We ran HSE06 on monoclinic In2K3CsCl6 (#12) and found that its computed band gap E_g is 4.25 eV.

When tetragonal Cr5V4 (#139) is calculated with r²SCAN, the computed band gap E_g is 0.00 eV.